Relaxed structures from a DFT study of interstitial O near the interface of amorphous Al2O3 on amorphous In3GaZn2O8

They can include metastable forms and reference structures, such as a clean host or a free molecule. Learned potentials proposed many of the starting structures, and made any amorphous part.

A periodic cell (Al52Ga10In30O159Zn20, charge -2), relaxed in HSE06:
271
Lattice="11 0 0 0 11 0 0 0 26.1985" pbc="T T T"
O 7.535 9.441 0.233
O 0.333 10.037 0.198
In 8.241 3.5 0.402
O 5.523 7.16 0.623
In 2.57 3.699 0.663
Zn 6.952 0.203 0.824
Zn 3.621 0.297 0.774
O 9.233 5.138 1.044
Ga 5.727 5.268 1.047
O 5.98 3.156 1.138
In 3.447 7.421 1.092
O 1.292 7.673 1.132
In 9.375 9.06 1.075
O 3.855 5.18 1.411
In 0.092 5.965 1.428
Zn 0.041 2.374 1.627
O 9.169 2.236 1.729
O 3.254 9.631 1.738
O 3.28 1.987 1.926
Zn 1.319 9.695 1.948
O 1.043 3.924 2.284
O 5.833 0.089 2.413
O 9.425 7.457 2.384
O 0.847 0.757 2.583
O 8.823 10.481 2.552
O 6.513 5.619 2.74
In 5.339 2.089 2.774
Zn 8.454 5.677 2.758
O 3.867 7.21 3.143
Zn 4.083 5.122 3.431
Ga 10.29 0.044 3.504
Ga 2.331 1.494 3.499
Zn 8.844 2.661 3.574
O 0.516 6.433 3.586
O 0.207 9.396 3.592
In 4.22 9.386 3.583
O 7.126 1.899 3.949
O 9.414 4.442 4.05
Ga 10.149 7.679 4.095
O 4.694 3.455 4.179
O 6.095 8.87 4.183
In 7.219 10.646 4.176
O 3.511 0.293 4.289
In 0.607 4.371 4.337
Zn 2.254 7.028 4.266
O 10.02 1.429 4.625
In 6.386 6.831 4.587
O 2.613 5.2 4.834
O 1.742 2.525 4.91
O 8.487 7.082 4.963
O 2.84 8.646 5.179
Zn 1.097 9.446 5.373
In 6.291 2.819 5.631
O 6.828 4.925 5.641
O 8.811 10.122 5.563
O 10.782 8.045 5.841
O 6.337 0.404 6.014
Zn 4.328 0.422 6.058
In 8.904 4.92 6.114
In 3.111 3.821 6.233
O 5.022 6.781 6.174
O 0.07 4.81 6.309
In 9.18 0.973 6.521
Zn 1.102 1.586 6.586
O 4.503 2.311 6.601
O 8.12 2.851 6.688
In 8.818 8.361 6.818
O 0.963 10.649 6.822
In 3.766 8.135 7.033
Zn 0.314 6.545 7.083
Zn 5.826 5.421 7.328
O 4.297 10.134 7.53
O 10.543 2.079 7.565
O 9.356 6.424 7.621
O 2.14 2.746 7.79
O 7.03 8.548 7.845
O 1.624 7.781 7.875
O 4.144 4.616 8.021
In 6.425 10.606 8.034
Ga 0.772 9.48 8.203
O 8.348 0.438 8.392
O 7.072 4.797 8.633
In 4.055 2.429 8.718
O 10.02 9.152 8.748
In 7.822 2.821 8.803
O 6.019 1.638 8.906
O 4.162 7.777 9.043
In 0.426 3.188 9.094
Zn 8.703 5.647 9.287
In 6.249 7.715 9.657
O 3.407 0.836 9.807
O 9.508 3.932 9.755
O 1.655 9.699 9.805
In 3.838 9.845 9.773
Zn 1.852 7.668 9.938
In 3.834 5.249 10.002
O 1.759 4.463 10.065
O 5.965 9.771 10.1
In 9.367 0.263 10.17
O 0.003 1.442 10.305
O 8.241 7.223 10.416
Ga 9.835 8.188 10.362
Zn 1.698 0.638 10.603
O 4.507 3.225 10.694
O 0.145 7.007 10.69
O 8.055 1.854 10.781
Zn 5.986 1.629 10.861
O 5.556 6.144 10.899
O 2.857 6.714 11.239
O 9.736 9.676 11.523
In 9.183 3.179 11.866
In 1.232 5.497 11.876
O 3.656 9.695 11.911
O 2.033 1.725 12.187
Ga 3.474 2.854 12.187
Zn 5.606 9.829 12.152
Zn 7.697 6.664 12.265
O 6.018 0.658 12.432
O 10.871 4.042 12.518
O 7.975 4.756 12.671
In 4.501 6.54 12.723
O 3.091 4.608 12.759
O 6.122 8.023 12.802
Ga 9.956 9.162 13.33
O 10 1.639 13.374
O 8.69 7.842 13.512
Ga 0.858 1.56 13.561
In 2.579 9.404 13.586
O 4.393 2.451 13.725
O 0.631 8.501 13.773
O 0.808 5.792 14.035
Ga 5.862 1.418 14.12
O 3.385 7.54 14.101
Al 7.199 4.366 14.185
O 5.543 5.094 14.208
Al 0.03 4.266 14.254
O 1.432 0.037 14.417
O 7.387 2.588 14.403
Zn 3.765 4.145 14.549
In 7.06 8.621 14.601
O 1.117 2.971 14.741
O 9.466 10.139 14.843
O 6.37 10.585 14.8
Al 0.735 7.208 14.994
In 9.052 1.295 15.21
O 9.735 4.438 15.42
O 7.501 5.664 15.464
O 3.012 9.409 15.744
O 10.172 7.385 15.886
Al 3.565 7.649 15.937
O 5.634 7.656 15.918
Al 5.715 5.794 15.996
O 5.344 1.535 16.09
O 3.94 5.842 16.074
Al 9.107 5.983 16.084
Al 1.777 10.596 16.132
O 1.829 6.929 16.316
Al 9.717 9.107 16.299
O 3.072 3.541 16.365
Al 6.233 0.082 16.485
Al 1.29 2.663 16.524
O 8.023 8.64 16.611
O 10.456 2.101 16.666
O 7.93 0.497 16.841
Al 2.4 5.247 16.786
O 2.103 1.147 16.865
O 0.296 9.812 16.913
Al 4.63 2.868 16.978
O 5.792 4.222 17.043
O 0.76 4.33 17.115
Al 9.85 3.681 17.284
O 5.508 9.814 17.447
Al 6.523 8.207 17.49
O 9.01 5.285 17.715
O 8.084 3.022 17.762
O 3.815 7.81 17.901
Al 7.268 4.623 18.018
O 6.678 6.432 17.989
O 2.607 10.336 18.33
Al 7.953 1.39 18.357
Al 4.074 9.445 18.373
O 4.232 2.135 18.51
O 2.563 5.34 18.541
Al 0.841 9.678 18.646
Al 2.616 1.183 18.697
O 1.467 2.564 18.833
Al 2.681 7.012 18.981
O 6.485 0.696 19.121
O 10.264 3.538 19.145
Al 1.104 4.393 19.093
O 1.316 8.072 19.192
O 10.129 9.138 19.233
O 6.803 8.566 19.26
O 9.311 0.998 19.407
Al 10.904 1.899 19.539
O 0.075 5.813 19.49
O 0.685 0.202 19.611
Al 7.212 6.845 19.702
O 7.463 4.785 19.844
Al 9.43 5.089 19.851
Al 10.647 7.498 19.91
Al 5.099 1.612 19.983
O 8.922 6.856 20.062
O 4.535 9.418 20.165
Al 6.39 10.045 20.248
Al 9.515 10.43 20.232
O 3.371 0.95 20.417
O 3.42 6.844 20.576
O 1.832 4.334 20.925
O 5.93 6.447 20.904
O 5.922 2.889 20.993
O 7.984 10.248 21.026
O 0.441 1.929 21.293
Al 6.164 4.689 21.295
Al 4.823 7.827 21.303
O 5.6 0.424 21.366
Al 0.925 0.211 21.473
Al 3.794 10.548 21.467
O 9.812 4.667 21.576
Al 2.934 5.532 21.641
O 0.129 7.496 21.63
O 2.084 9.877 21.579
O 10.383 10.429 21.76
O 6.152 8.847 21.99
Al 1.363 3.123 22.101
O 4.344 4.608 22.225
Al 6.513 1.73 22.307
Al 1.688 8.182 22.386
Al 0.072 5.786 22.46
O 3.604 8.279 22.606
Al 7.558 9.623 22.614
O 8.171 2.318 22.698
O 7.172 4.87 22.836
O 1.845 6.322 22.788
O 2.743 2.437 23.033
Al 8.835 4.146 22.964
O 0.587 4.057 23.331
O 3.988 10.951 23.278
Al 10.417 9.992 23.437
O 1.002 0.436 23.453
Al 4.133 3.419 23.518
O 8.941 8.909 23.461
O 7.028 0.103 23.558
O 5.578 2.405 23.695
O 9.764 5.899 23.712
Al 2.643 0.866 23.881
O 0.723 8.82 23.866
O 4.968 6.429 24.132
Al 6.516 5.75 24.24
Al 4.101 7.895 24.225
Al 8.535 1.516 24.256
Al 5.411 10.791 24.328
Al 9.195 7.382 24.388
O 9.812 0.317 24.568
O 9.327 3.37 24.611
O 7.511 7.107 24.84
O 5.335 9.096 24.823
Al 0.064 3.804 24.966
Al 0.526 0.572 25.346
O 3.99 3.367 25.306
O 2.771 8.02 25.353
O 2.347 0.587 25.555
O 7.451 1.775 25.649
Al 5.666 2.554 25.592
O 6.575 4.613 25.598
Al 0.97 8.384 25.62
O 5.18 0.739 25.816
O 10.21 7.764 25.768
Al 6.494 8.193 25.817
O 0.438 2.286 25.861
O 1.004 4.891 25.986

A periodic cell (Al52Ga10In30O159Zn20, charge -1, net moment 1 μB), relaxed in HSE06:
271
Lattice="11 0 0 0 11 0 0 0 26.1985" pbc="T T T"
O 7.55 9.438 0.248
O 0.358 10.041 0.198
In 8.28 3.5 0.371
In 2.6 3.728 0.648
O 5.55 7.155 0.619
Zn 6.943 0.208 0.791
Zn 3.64 0.322 0.775
O 9.257 5.153 1.019
Ga 5.759 5.269 1.041
O 6.014 3.182 1.135
In 3.484 7.443 1.094
O 1.331 7.689 1.135
In 9.399 9.076 1.081
O 3.887 5.198 1.413
In 0.119 5.987 1.413
Zn 0.081 2.386 1.607
O 9.208 2.246 1.706
O 3.293 9.655 1.746
O 3.323 2.02 1.919
Zn 1.356 9.707 1.943
O 1.071 3.949 2.265
O 5.879 0.116 2.421
O 9.482 7.467 2.393
O 0.89 0.777 2.579
O 8.88 10.486 2.576
O 6.549 5.65 2.749
Zn 8.487 5.702 2.723
In 5.386 2.114 2.769
O 3.934 7.247 3.144
Zn 4.159 5.16 3.423
Ga 10.346 0.069 3.51
Ga 2.375 1.527 3.482
Zn 8.899 2.689 3.539
O 0.594 6.475 3.594
O 0.267 9.42 3.617
In 4.28 9.425 3.582
O 7.185 1.944 3.951
O 9.465 4.474 4.022
Ga 10.225 7.707 4.1
O 4.772 3.493 4.169
O 6.159 8.922 4.192
In 7.279 10.693 4.163
O 3.552 0.333 4.287
In 0.678 4.411 4.303
Zn 2.336 7.078 4.288
O 10.056 1.463 4.618
In 6.462 6.891 4.582
O 2.694 5.246 4.827
O 1.799 2.567 4.89
O 8.566 7.129 4.984
O 2.949 8.685 5.211
Zn 1.197 9.477 5.371
In 6.325 2.877 5.617
O 8.843 10.172 5.594
O 6.887 4.988 5.687
O 10.863 8.078 5.87
O 6.362 0.496 5.994
Zn 4.341 0.513 6.051
In 8.991 4.948 6.06
O 5.151 6.9 6.221
In 3.118 3.901 6.258
O 0.148 4.852 6.271
In 9.19 1.036 6.508
Zn 1.178 1.601 6.538
O 4.525 2.402 6.613
O 8.121 2.933 6.757
In 8.916 8.394 6.831
O 1.126 10.662 6.841
Zn 0.395 6.566 7.064
In 3.904 8.231 7.099
Zn 5.868 5.471 7.312
O 10.608 2.099 7.474
O 9.369 6.386 7.621
O 4.332 10.261 7.571
O 2.14 2.821 7.778
O 1.804 7.752 7.844
O 7.177 8.71 7.902
In 6.471 10.745 7.992
O 4.173 4.724 8.085
Ga 0.931 9.458 8.191
O 8.393 0.545 8.42
In 4.027 2.539 8.716
O 10.189 9.084 8.724
O 5.975 1.721 8.932
In 7.786 2.784 8.858
O 6.817 4.848 8.932
In 0.373 3.016 9.131
Zn 8.646 5.596 9.242
O 4.409 7.969 9.167
O 9.435 3.847 9.718
Zn 2.251 7.542 9.825
In 6.562 8.122 9.81
O 1.837 9.644 9.781
In 3.991 10.057 9.823
O 3.341 1.02 9.95
In 4.779 5.269 10.062
O 6.107 10.144 10.096
In 9.257 0.137 10.258
O 10.928 1.28 10.293
Ga 10.127 8.078 10.321
O 1.77 3.83 10.416
O 8.486 7.204 10.377
Zn 1.595 0.446 10.637
O 0.502 6.942 10.625
O 4.572 3.3 10.707
Zn 5.938 1.651 10.926
O 7.966 1.727 10.886
O 3.189 6.373 11.068
O 5.983 6.572 11.169
O 9.841 9.531 11.501
Ga 2.944 2.902 11.595
In 9.179 3.036 11.911
In 1.382 5.417 11.897
O 3.645 9.51 11.907
Zn 7.832 6.434 12.148
O 2.086 1.406 12.285
In 4.462 7.538 12.338
O 10.8 4.091 12.444
O 7.933 4.583 12.648
O 5.405 1.279 12.704
O 6.135 8.673 12.833
O 2.903 4.23 12.855
Zn 5.329 10.4 12.945
O 9.975 1.468 13.261
Ga 9.925 8.958 13.309
O 8.658 7.619 13.443
Ga 0.789 1.517 13.554
In 2.424 9.525 13.626
O 0.621 8.421 13.746
O 0.827 5.779 14.035
O 3.36 7.617 14.036
Ga 5.98 2.081 14.233
Al 10.919 4.317 14.174
O 5.71 3.925 14.262
Al 7.549 4.291 14.35
Zn 3.876 4.481 14.397
O 1.207 0.009 14.535
O 7.753 2.495 14.547
In 7.197 8.655 14.599
O 4.04 10.518 14.642
O 0.964 2.978 14.66
O 9.359 9.935 14.761
O 6.654 10.7 14.808
Al 0.646 7.179 15.039
O 9.436 4.589 15.1
In 9.079 1.037 15.194
O 7.265 5.763 15.393
O 5.188 1.648 15.895
O 4.043 5.784 15.933
O 10.139 7.376 15.943
Al 3.596 7.612 15.859
O 5.53 7.755 15.915
O 2.821 9.324 15.904
Al 5.273 10.878 15.859
Al 8.93 6.098 16.047
O 1.889 6.875 16.24
Al 1.641 10.632 16.225
O 3.007 3.559 16.268
Al 1.229 2.675 16.403
Al 5.767 5.91 16.415
Al 9.498 9.387 16.51
O 10.441 2.113 16.559
O 7.971 8.415 16.594
Al 2.363 5.208 16.713
O 2.078 1.196 16.866
Al 4.541 2.917 16.94
O 0.229 9.839 16.987
O 8.63 10.98 17.024
O 0.67 4.308 17.058
O 5.75 4.197 17.218
Al 9.789 3.563 17.326
O 5.311 9.921 17.341
Al 6.413 8.351 17.445
O 8.841 5.115 17.563
O 8.053 2.738 17.705
O 6.542 6.495 17.946
O 3.801 7.779 17.901
Al 7.282 4.299 18.094
Al 8.031 1.063 18.281
O 2.529 10.359 18.346
O 4.235 2.086 18.441
Al 3.982 9.433 18.395
O 2.527 5.309 18.469
Al 2.601 1.212 18.704
Al 0.79 9.667 18.699
O 1.422 2.553 18.908
Al 2.653 6.975 18.959
O 6.512 0.59 19.11
O 10.191 3.503 19.143
Al 1.069 4.37 19.067
O 1.289 8.038 19.171
O 6.748 8.613 19.195
O 10.093 9.109 19.272
O 0.012 5.774 19.433
O 9.278 0.998 19.538
Al 10.862 1.879 19.624
Al 7.159 6.872 19.607
O 0.616 0.168 19.696
O 7.464 4.704 19.824
Al 5.133 1.567 19.922
Al 9.393 5.055 19.895
Al 10.613 7.461 19.886
O 8.866 6.817 19.98
O 4.503 9.404 20.16
Al 6.392 10.048 20.25
Al 9.534 10.414 20.293
O 3.398 0.945 20.386
O 3.401 6.816 20.549
O 5.921 6.432 20.834
O 1.807 4.353 20.916
O 5.905 2.873 20.951
O 7.988 10.17 21.041
Al 6.141 4.678 21.276
Al 4.804 7.811 21.277
O 5.61 0.409 21.359
O 0.421 1.925 21.356
Al 3.786 10.549 21.461
Al 0.896 0.201 21.553
O 9.803 4.659 21.593
Al 2.922 5.532 21.644
O 0.116 7.452 21.606
O 2.075 9.877 21.591
O 10.367 10.402 21.835
O 6.133 8.814 21.979
Al 1.378 3.129 22.101
O 4.346 4.609 22.204
Al 6.506 1.735 22.273
Al 1.675 8.174 22.381
Al 0.079 5.769 22.482
O 3.595 8.259 22.588
Al 7.542 9.575 22.623
O 8.163 2.305 22.692
O 7.165 4.865 22.81
O 1.846 6.327 22.796
O 2.76 2.439 23.023
Al 8.818 4.115 22.967
O 0.613 4.07 23.329
O 3.997 10.949 23.274
O 1.026 0.439 23.48
Al 4.148 3.423 23.505
O 8.916 8.866 23.497
Al 10.378 9.94 23.493
O 7.048 0.082 23.563
O 5.587 2.402 23.674
O 9.777 5.881 23.735
Al 2.667 0.879 23.893
O 0.715 8.795 23.869
O 4.974 6.426 24.116
Al 8.51 1.46 24.236
Al 6.519 5.743 24.225
Al 4.115 7.898 24.207
Al 5.421 10.794 24.323
Al 9.203 7.348 24.425
O 9.812 0.296 24.587
O 9.338 3.363 24.597
O 5.359 9.094 24.811
O 7.518 7.079 24.86
Al 0.072 3.816 24.957
Al 0.542 0.58 25.339
O 4.012 3.379 25.293
O 2.797 8.038 25.352
O 2.366 0.608 25.568
O 7.46 1.774 25.642
Al 5.693 2.58 25.578
O 6.584 4.591 25.569
Al 0.997 8.385 25.623
O 5.197 0.751 25.809
O 0.45 2.297 25.847
O 10.231 7.76 25.789
Al 6.514 8.193 25.814
O 1.023 4.903 25.975

A periodic cell (Al52Ga10In30O158Zn20), relaxed in r2SCAN:
270
Lattice="11 0 0 0 11 0 0 0 26.1985" pbc="T T T"
O 7.536 9.472 0.237
O 0.333 10.072 0.205
In 8.249 3.518 0.374
In 2.552 3.74 0.622
O 5.553 7.164 0.636
Zn 6.927 0.232 0.801
Zn 3.599 0.331 0.757
O 9.222 5.18 1.013
Ga 5.729 5.268 1.037
O 5.971 3.187 1.141
In 3.47 7.449 1.093
In 9.392 9.112 1.067
O 1.315 7.732 1.158
O 3.85 5.212 1.408
In 0.082 6.033 1.402
Zn 0.044 2.429 1.607
O 9.178 2.241 1.705
O 3.265 9.672 1.731
O 3.285 2.03 1.902
Zn 1.329 9.716 1.949
O 1.037 3.979 2.264
O 5.839 0.104 2.427
O 9.422 7.498 2.402
O 0.85 0.796 2.557
O 8.837 10.52 2.568
Zn 8.444 5.73 2.707
In 5.325 2.119 2.778
O 6.511 5.617 2.759
O 3.929 7.254 3.162
Zn 4.103 5.17 3.407
Ga 10.313 0.106 3.489
Ga 2.329 1.544 3.459
Zn 8.854 2.724 3.525
O 0.544 6.51 3.611
O 0.221 9.443 3.618
In 4.271 9.454 3.558
O 7.146 1.963 3.939
O 9.418 4.501 4.012
Ga 10.167 7.736 4.112
In 7.249 10.696 4.142
O 4.684 3.506 4.2
O 6.131 8.924 4.224
O 3.524 0.363 4.27
In 0.623 4.433 4.306
Zn 2.292 7.114 4.264
O 10.018 1.494 4.614
In 6.386 6.879 4.559
O 2.634 5.283 4.816
O 1.746 2.572 4.878
O 8.512 7.123 5.006
O 2.921 8.708 5.204
Zn 1.157 9.488 5.35
In 6.29 2.87 5.623
O 8.804 10.157 5.587
O 6.821 4.982 5.683
O 10.818 8.098 5.894
Zn 4.286 0.5 6.034
O 6.322 0.499 5.99
In 8.928 4.993 6.052
In 3.115 3.878 6.18
O 0.079 4.828 6.307
O 5.131 6.915 6.26
In 9.117 1.035 6.478
Zn 1.142 1.578 6.503
O 4.491 2.369 6.618
O 8.107 2.948 6.759
In 8.841 8.403 6.843
O 1.182 10.645 6.841
Zn 0.353 6.558 7.054
In 3.839 8.232 7.094
Zn 5.828 5.464 7.315
O 10.593 1.913 7.544
O 9.32 6.422 7.649
O 4.271 10.29 7.6
O 2.083 2.837 7.719
O 1.74 7.746 7.862
O 7.114 8.756 7.971
In 6.389 10.771 8.008
O 4.135 4.707 8.073
Ga 0.865 9.451 8.175
O 8.308 0.56 8.405
In 3.955 2.538 8.694
O 10.116 9.143 8.764
In 7.744 2.781 8.858
O 6.786 4.834 8.931
O 5.907 1.704 8.952
In 0.337 3.028 9.077
O 4.315 7.989 9.188
Zn 8.611 5.602 9.259
O 9.412 3.859 9.71
Zn 2.217 7.495 9.819
In 6.489 8.099 9.845
O 1.728 9.657 9.804
In 3.849 10.089 9.792
O 3.184 1.079 9.986
In 4.751 5.229 10.045
In 9.229 0.097 10.184
O 5.98 10.129 10.246
Ga 10.105 8.067 10.339
O 10.793 1.39 10.426
O 1.754 3.759 10.386
O 8.451 7.207 10.403
O 0.469 6.906 10.618
Zn 1.415 0.419 10.663
O 4.562 3.267 10.72
O 7.917 1.707 10.907
Zn 5.936 1.816 10.969
O 3.147 6.308 11.06
O 5.961 6.509 11.174
Ga 2.903 2.736 11.528
O 9.836 9.547 11.505
In 9.24 2.968 11.876
In 1.374 5.326 11.875
O 3.637 9.46 11.911
Zn 7.843 6.414 12.17
O 2.044 1.268 12.309
Zn 5.484 10.295 12.313
In 4.434 7.42 12.364
O 10.791 4.062 12.521
O 7.923 4.541 12.618
O 5.306 1.159 12.666
O 2.835 4.047 12.812
O 6.13 8.595 12.791
Ga 9.905 9 13.304
O 9.989 1.456 13.358
O 8.637 7.658 13.446
Ga 0.823 1.43 13.639
In 2.453 9.475 13.634
O 0.6 8.384 13.695
O 3.296 7.531 14.019
O 0.945 5.666 14.08
Al 7.316 4.221 14.231
Ga 6.053 1.438 14.29
Al 0.013 4.209 14.255
O 7.579 2.452 14.447
Zn 3.64 4.313 14.43
O 5.566 4.429 14.44
In 7.105 8.602 14.611
O 1.302 10.933 14.579
O 0.998 2.854 14.775
O 9.399 9.97 14.822
O 6.46 10.646 14.802
Al 0.752 7.132 14.957
In 9.158 1.14 15.274
O 9.633 4.388 15.334
O 7.443 5.674 15.356
O 3.08 9.397 15.71
O 10.176 7.303 15.825
Al 5.676 5.625 15.918
O 3.89 5.788 15.9
Al 3.599 7.626 15.883
O 5.614 7.559 15.855
O 5.291 1.561 16.02
Al 9.046 5.951 16.032
O 3.019 3.522 16.296
O 1.845 6.964 16.297
Al 9.729 8.998 16.314
Al 1.828 10.516 16.273
Al 6.22 0.081 16.53
Al 1.264 2.639 16.567
O 8.021 8.534 16.607
O 10.429 2.057 16.749
Al 2.34 5.237 16.718
O 7.926 0.446 16.875
O 2.099 1.129 16.872
O 0.276 9.736 16.934
Al 4.561 2.899 16.971
O 0.694 4.341 17.049
O 5.724 4.231 17.163
Al 9.794 3.663 17.29
O 5.488 9.757 17.38
Al 6.493 8.132 17.476
O 8.957 5.263 17.656
O 8.033 2.999 17.767
O 3.849 7.75 17.864
O 6.684 6.415 18.035
Al 7.234 4.612 18.079
O 2.591 10.259 18.226
Al 7.942 1.37 18.38
Al 4.077 9.391 18.355
O 4.196 2.08 18.467
O 2.547 5.318 18.47
Al 2.553 1.142 18.704
Al 0.821 9.639 18.67
O 1.446 2.589 18.764
Al 2.692 6.979 18.954
O 6.443 0.663 19.076
O 10.228 3.535 19.138
Al 1.091 4.399 19.077
O 1.324 8.039 19.195
O 6.803 8.579 19.24
O 10.132 9.13 19.268
O 9.31 0.968 19.416
O 0.768 0.233 19.543
Al 10.887 1.897 19.502
O 0.053 5.801 19.472
Al 7.217 6.87 19.722
O 7.487 4.755 19.882
Al 9.419 5.072 19.895
Al 10.647 7.478 19.928
Al 5.063 1.596 19.959
O 8.921 6.852 20.084
O 4.514 9.396 20.141
Al 6.366 10.024 20.258
Al 9.463 10.403 20.251
O 3.339 0.916 20.398
O 3.425 6.816 20.55
O 1.836 4.327 20.891
O 5.934 6.441 20.904
O 5.9 2.871 20.964
O 7.949 10.254 21.051
O 5.573 0.408 21.348
O 0.438 1.934 21.25
Al 6.153 4.677 21.291
Al 4.812 7.802 21.299
Al 0.933 0.221 21.443
Al 3.779 10.519 21.468
O 9.822 4.659 21.602
Al 2.933 5.52 21.629
O 0.125 7.482 21.643
O 2.063 9.861 21.552
O 10.39 10.438 21.733
O 6.139 8.835 21.98
Al 1.362 3.12 22.077
O 4.352 4.606 22.205
Al 6.49 1.716 22.286
Al 1.683 8.179 22.387
Al 0.084 5.779 22.495
O 3.601 8.289 22.59
Al 7.542 9.602 22.638
O 8.156 2.295 22.675
O 7.17 4.86 22.828
O 1.864 6.32 22.787
Al 8.808 4.096 22.944
O 2.75 2.428 22.997
O 0.619 4.06 23.321
O 3.975 10.939 23.278
O 0.989 0.446 23.431
Al 10.429 10.014 23.423
Al 4.127 3.421 23.499
O 8.955 8.915 23.465
O 7.016 0.099 23.566
O 5.57 2.401 23.681
O 9.806 5.897 23.763
Al 2.632 0.872 23.865
O 0.727 8.832 23.866
O 4.971 6.434 24.119
Al 8.505 1.489 24.245
Al 6.525 5.76 24.226
Al 4.105 7.902 24.213
Al 5.394 10.797 24.34
Al 9.216 7.387 24.405
O 9.807 0.325 24.57
O 9.319 3.365 24.589
O 7.522 7.115 24.838
O 5.34 9.098 24.826
Al 0.045 3.861 24.947
Al 0.511 0.613 25.347
O 3.986 3.391 25.288
O 2.779 8.038 25.351
O 2.332 0.615 25.545
O 7.436 1.783 25.649
Al 5.661 2.583 25.581
O 6.57 4.607 25.575
Al 0.986 8.412 25.62
O 5.167 0.759 25.824
O 10.231 7.768 25.797
Al 6.511 8.205 25.821
O 0.447 2.341 25.852
O 0.993 4.96 25.961
